First-principles data

Crystal; Space group; Method; Result
tetragonal CsAcMo2O7; P4/mmm, #123; r2SCAN+U; sizes of spin moments (with spin-orbit coupling, Mo) 0.41 μB
trigonal Ba3Fe2PtO9; P-3m1, #164; r2SCAN+U; "sizes of spin moments (with spin-orbit coupling, Fe) 3.82 μB; sizes of spin moments (with spin-orbit coupling, Pt) 0.54 μB"